First-principles data

Crystal & Space group & Theory & Shortest distance from Sn to its first shell of neighbours [Å] & Longest distance from Sn to its first shell of neighbours [Å] \\
\hline
La4SnGe3 & Cm & r²SCAN & 2.855 & 2.855 \\